Calculated properties

- monoclinic InGa5AsSb5 (P2, no. 3), neutral As-on-Sb antisite defect (site 2 of 3), 24-atom supercell, referenced to the pure elements: HSE (remark: doubtful: it includes the strain energy of another functional's geometry) formation energy -0.16 eV
- tetragonal YFe2BSi (I4mm, no. 107), neutral Si-on-B antisite defect, 25-atom supercell, referenced to the pure elements: MACE-MPA-0 (machine-learned potential) formation energy -0.72 eV
- hexagonal zirconium gold nitride (Zr4AuN3) (P63/mmc, no. 194), neutral missing Au atom, 48-atom supercell, referenced to the pure elements: r2SCAN+SOC (remark: doubtful: it includes the strain energy of another functional's geometry) formation energy 2.00 eV
- orthorhombic Pd5CuSn2 intermetallic (Pbam, no. 55), neutral N at an interstitial site, 32-atom supercell, referenced to the pure elements: r2SCAN+D3(BJ)-ATM formation energy 3.08 eV
- tetragonal SrPtZn intermetallic (P4/nmm, no. 129), neutral Sr-on-Zn antisite defect, 24-atom supercell, referenced to the pure elements: GGA-PBEsol formation energy 0.99 eV
- monoclinic ordered Ge0.5Si3Sn0.5C3 (Cm, no. 8), neutral C-on-Si antisite defect (site 1 of 6), 28-atom supercell, referenced to the pure elements: HSE (remark: doubtful: it includes the strain energy of another functional's geometry) formation energy 5.04 eV
- rhombohedral Ta2W4Mo intermetallic (R-3m, no. 166), neutral missing W atom (next to 3 Mo, 4 Ta and 7 W), 28-atom supercell, referenced to the pure elements: r2SCAN+SOC (remark: doubtful: it includes the strain energy of another functional's geometry) formation energy 4.02 eV
- cubic Ti3In intermetallic (Pm-3n, no. 223), neutral In-on-Ti antisite defect, 32-atom supercell, Ti-rich conditions: r²SCAN formation energy 1.04 eV
- trigonal cadmium mercury zinc sulfide (CdHg3Zn2S6) (P3m1, no. 156), neutral missing S atom (site 6 of 6), 36-atom supercell, referenced to the pure elements: PET-OMat-S+D3(BJ) (machine-learned potential) formation energy 2.04 eV
- ScPoBr (Pmmn), neutral Po-on-Br antisite, 24-atom cell, from the pure elements: HSE06+D3(BJ) (remark: doubtful: it includes the strain energy of another functional's geometry) formation energy 2.74 eV
- La4SbP2Se (P2/m), neutral P interstitial, 32-atom cell, from the pure elements: r2SCAN+D4 formation energy 1.57 eV
- tetragonal CrPd14Ag intermetallic (P4/mmm, no. 123), neutral missing Pd atom (site 1 of 5), 32-atom supercell, referenced to the pure elements: r²SCAN (remark: doubtful: it includes the strain energy of another functional's geometry) formation energy 1.03 eV
- orthorhombic Cd6SSe2Te3 (Pmm2, no. 25), neutral Te-on-Cd antisite defect (site 1 of 4), 24-atom supercell, referenced to the pure elements: GGA-PBEsol formation energy 2.39 eV
- monoclinic InAl2N2P (Cm, no. 8), neutral missing P atom (next to 4 Al), 36-atom supercell, referenced to the pure elements: mBEEF (remark: doubtful: it includes the strain energy of another functional's geometry) formation energy 3.48 eV
- tetragonal calcium yttrium tin nitride (CaY2SnN) (P4/mmm, no. 123), neutral Ca-on-Y antisite defect, 30-atom supercell, referenced to the pure elements: PET-OMat-S (machine-learned potential) formation energy 0.14 eV
- monoclinic ordered Cs1.5Rb0.5AuP (Pm, no. 6), neutral Au-on-Cs antisite defect (site 1 of 3), 32-atom supercell, referenced to the pure elements: r²SCAN formation energy 0.64 eV
- monoclinic PtAu2Cu3 intermetallic (C2/m, no. 12), neutral Pt-on-Au antisite defect (site 2 of 3), 36-atom supercell, referenced to the pure elements: PET-OMat-S (machine-learned potential) formation energy -0.15 eV
- orthorhombic TaW6Mo intermetallic (Cmmm, no. 65), neutral missing W atom (site 2 of 3), 32-atom supercell, referenced to the pure elements: GGA-PBEsol formation energy 3.65 eV
- tetragonal hafnium titanium germanide (HfTiGe) (P4/nmm, no. 129), neutral O at an interstitial site, 24-atom supercell, referenced to the pure elements: HSE (remark: doubtful: it includes the strain energy of another functional's geometry) formation energy -4.41 eV
- tetragonal Cr8Rh intermetallic (I4/mmm, no. 139), neutral missing Cr atom (8-fold site), 27-atom supercell, Rh-rich conditions: HSE (remark: doubtful: it includes the strain energy of another functional's geometry) formation energy 2.53 eV
- monoclinic zirconium nitride (Zr4N3) (C2/m, no. 12), neutral H at an interstitial site, 42-atom supercell, Zr-rich conditions: HSE (remark: doubtful: it includes the strain energy of another functional's geometry) formation energy -0.51 eV
- tetragonal barium iron rhodium arsenide (BaFeRhAs2) (I-4m2, no. 119), neutral missing Fe atom, 25-atom supercell, referenced to the pure elements: r²SCAN (remark: doubtful: a missing or small moment may come from starting with too little spin, or none) formation energy 0.09 eV
- Au5AgSb (P4/mmm), neutral Sb vacancy, 28-atom cell, from the pure elements: GGA-PBEsol formation energy 1.28 eV
- RbAlSbH (R3m), neutral H vacancy, 32-atom cell, from the pure elements: GGA-PBEsol formation energy 1.09 eV